Calculated properties

With MACE-MPA-0 (machine-learned potential), we obtain for Ru4CoAl3 (space group P4/mmm) (remark: not the ground state) a V/N of 13 Å^3/atom.
With r2SCAN+D3(BJ), we obtain for Ge3SSe3Te2 (space group P3m1) a V/N of 24 Å^3/atom.
Calculations on ZrCo3Ge2Si2 (space group Pm) with r2SCAN meta-GGA yield a V/N of 14 Å^3/atom.
With r2SCAN meta-GGA, we obtain for Sn4CGe3 (space group P3m1) a V/N of 25 Å^3/atom.